DFT results

At the r2SCAN+rVV10 level, V<sub>3</sub>O<sub>7</sub>(OH) in P2<sub>1</sub>/m shows a formation enthalpy of -2.30 eV per atom.